formula; space group; system; theory; remark; result
CuMg3O4; Pm-3m, cubic; -; r2SCAN; -; "density of states within about 0.4 eV of the Fermi level 0.170 states/eV per atom; highest zone-centre vibration of the computed cell 566.3 cm⁻¹"
PbSnGe2CSi3; Pm, monoclinic; -; PBEsol; doubtful; density of states within about 0.4 eV of the Fermi level 0.305 states/eV per atom
NbN; Pm-3m; -; MS0; -; density of states within about 0.4 eV of the Fermi level 0.707 states/eV per atom
In4TeN3; Pm-3m, cubic; -; HSE06; -; density of states within about 0.4 eV of the Fermi level 0.113 states/eV per atom
InGaNAs; Pmn2_1, orthorhombic; -; vdW-DF3-opt2; -; density of states within about 0.4 eV of the Fermi level 0.035 states/eV per atom
AuAgV10; C2/m, monoclinic; -; r2SCAN; -; "density of states within about 0.4 eV of the Fermi level 1.142 states/eV per atom; shear modulus (Hill average) 65.99 GPa; Young's modulus (Hill average) 177.5 GPa; Poisson's ratio (Hill average) 0.345; longitudinal speed of sound in a polycrystal 5.859 km/s; transverse speed of sound in a polycrystal 2.852 km/s"
In4Sr3BaN4; I4mm, tetragonal; -; AM05; -; density of states within about 0.4 eV of the Fermi level 0.201 states/eV per atom
Al9Nb2Ti; Fmmm, orthorhombic; at a pressure of 7.5 GPa; LDA (VWN); -; density of states within about 0.4 eV of the Fermi level 0.277 states/eV per atom
AuAgRh2Hf8; I4/mmm, tetragonal; under biaxial strain of -3% in the (110) plane; r²SCAN+SOC; -; density of states within about 0.4 eV of the Fermi level 0.567 states/eV per atom
Pd2LaAs2; Fmmm, orthorhombic; -; MS-PBEl; -; density of states within about 0.4 eV of the Fermi level 0.350 states/eV per atom
La3Y2LuSb3Bi3; Cm; -; r2SCAN; -; density of states within about 0.4 eV of the Fermi level 0.125 states/eV per atom
ZrRu2Ge; P4/mmm, tetragonal; -; PBEsol; -; "density of states within about 0.4 eV of the Fermi level 0.244 states/eV per atom; highest zone-centre vibration of the computed cell 275.7 cm⁻¹"
PdTiSi; P-6m2, hexagonal; cell parameters taken from ScPdSi; PBEsol; -; density of states within about 0.4 eV of the Fermi level 0.692 states/eV per atom
AlB2-type HfB2; P6/mmm; -; OFR2; -; density of states within about 0.4 eV of the Fermi level 0.094 states/eV per atom
Pt2NiAl; P4/mmm, tetragonal; -; vdW-DF-C09; -; "density of states within about 0.4 eV of the Fermi level 0.802 states/eV per atom; spin polarisation near the Fermi level -12.63 %; largest spin moment on one atom 0.294 μB"
Au2EuSrP2; Imm2, orthorhombic; cell parameters taken from SrCaAu2P2; HSE06; -; "density of states within about 0.4 eV of the Fermi level 0.107 states/eV per atom; spin polarisation near the Fermi level 46.90 %; largest spin moment on one atom 6.951 μB"